compound & symmetry & case & functional & remark & result & measured \\
\hline
BaZn$_2$MgSi$_2$O$_8$ & P-3, no. 147 & - & HSE06+BSE & - & RI at 589 nm (incl. excitons) 1.895 & - \\
ordered SrAl$_{3.5}$Ga$_{0.5}$S$_7$ & P1, no. 1 & - & optPBE-vdW & doubtful: it includes the strain energy of another functional's geometry & enthalpy of mixing ΔH$_{mix}$ from the C2/c end members SrGa$_4$S$_7$ and SrAl$_4$S$_7$ -0.073 meV per atom & - \\
Ca$_3$Cu$_2$Zn$_2$P$_4$ & P-3m1, no. 164 & ε = -4.5% along [0001], all other strain components zero & r²SCAN & - & average nearest-neighbor distance 2.514 Å; smallest first-neighbour distance of zinc 2.414 Å; largest Zn–ligand distance in the first coordination shell 2.461 Å & - \\
TaMo$_2$ & Cmcm, no. 63 & in the WMo$_2$ lattice & r²SCAN & - & N(E) within ~0.2 eV of E$_F$ 0.472 states/eV per atom; unscreened plasma energy averaged over polarisation directions 7.529 eV; ⟨ρλ⟩ (orientational average) 7.588 10⁻¹⁶ Ω m² & - \\
NbMoVCrC$_2$ & P4mm, no. 99 & - & MACE-MPA-0 (machine-learned potential) & - & volume per atom 11.6 Å^3/atom & - \\
Rb$_2$HgGeSe$_4$ & I-42m, no. 121 & (100) plane strained biaxially by -1.5%, remaining dimensions unchanged & rSCAN & - & theoretical E$_g$^dir 2.065 eV & - \\
Cs2Rb2OAt2 & I4/mmm & - & r2SCAN+D3(BJ) & - & lowest ω$_{opt}$(Γ) (< 0 if imaginary) 26.99 cm-1; average high-frequency dielectric constant 3.083; directionally averaged long-wavelength refractive index 1.756 & - \\
rock-salt columbium carbide & Fm-3m, no. 225 & +0.75% strain applied along the [111] axis & GGA-PBEsol & without LO-TO splitting & maximum zone-center phonon frequency (no LO-TO splitting) 538 cm-1 & unstrained NbC (Fm-3m): zone-centre TO phonon 17 THz, or 567 cm⁻¹ (zone-centre optical mode, TO and LO not distinguished) \\
ordered Sn$_{0.1}$Ge$_{0.9}$ & Imm2, no. 44 & - & r²SCAN & - & lattice parameter a 4.076 Å; lattice parameter b 20.39 Å; cell length c 5.767 Å; theoretical density 5.350 g/cc; average nearest-neighbor distance 2.474 Å; average distance from Ge to its 4 nearest neighbors 2.486 Å & - \\
GeSiO4 & Cmmm & +2% biaxial strain in the (001) plane & r2SCANh & - & theoretical E$_g$^dir 4.715 eV & - \\
Be2AsN3 & Cmc21 & - & r²SCAN & - & effective mass of electrons 0.55 m₀ & - \\
ordered GaTe$_{0.75}$Se$_{0.25}$ & P3m1, no. 156 & +0.75% [0001]/[11-20] shear strain & GLLB-SC & - & theoretical bandgap 1.00 eV & - \\
AlN (aluminium nitride) & Fm-3m, no. 225 & (001) plane strained biaxially by +1%, remaining dimensions unchanged & r²SCAN & - & average nearest-neighbor distance 2.017 Å; smallest first-neighbour distance of nitrogen 2.017 Å; largest N–ligand distance in the first coordination shell 2.037 Å & - \\
V$_3$Si (trivanadium silicide) & P4/mmm, no. 123 & - & DFT-LDA & - & N(E) within ~0.2 eV of E$_F$ 0.990 states/eV per atom; Fermi velocity averaged over the Fermi surface 2.324 10⁵ m/s & - \\
Ta$_2$VIr$_3$Rh$_3$Zn$_3$ & Imm2, no. 44 & - & r²SCAN & - & N(E) within ~0.4 eV of E$_F$ 0.360 states/eV per atom; Γ-point frequency of the computational cell's topmost phonon branch 232.0 cm-1; enthalpy of mixing ΔH$_{mix}$ from the I-4m2 end members TaIrRhZn and VIrRhZn 0.772 meV per atom & - \\
Na2PtSe2 & Cmc21 & +2.4% uniaxial strain along [010], other dimensions held & HSE & - & theoretical bandgap 1.85 eV & - \\
NiV$_2$Te$_4$ & C2/m, no. 12 & - & HSE & - & N(E) within ~0.2 eV of E$_F$ 0.399 states/eV per atom & - \\
SnZrCl$_6$ & R-3, no. 148 & - & HSE & - & theoretical bandgap 3.24 eV & - \\
Rb$_2$NaAgTiSe$_4$ & C222, no. 21 & - & PET-MAD-S 1.6+D3(BJ) (machine-learned potential) & doubtful: the cell and its end members may not have kept one structure & enthalpy of mixing ΔH$_{mix}$ from the C222 end members Rb$_2$Ag$_2$TiSe$_4$ and Rb$_2$Na$_2$TiSe$_4$ -7.778 meV per atom & - \\
ordered Hg$_{0.25}$Zn$_{0.75}$S$_{0.75}$Te$_{0.25}$ & P3m1, no. 156 & - & QSGW & - & theoretical bandgap 1.29 eV & - \\
InBPSb & Pmm2, no. 25 & - & r²SCAN & - & lowest ω$_{opt}$(Γ) (< 0 if imaginary) 23.58 cm-1 & - \\
Mo$_3$AlGa$_2$Sb$_3$ & Fmm2, no. 42 & -1.6% equibiaxial strain in (100) & PBEsol+DMFT & - & theoretical bandgap 0.00 eV & - \\
Ba$_2$CuAgCd$_2$S$_5$ & Cm, no. 8 & +2.25% equibiaxial strain in (001) & HSE & - & theoretical bandgap 1.92 eV & - \\
YMoN3 & Ama2 & - & WC & - & reciprocal of the direction-averaged inverse hole effective mass 0.803 m₀ & - \\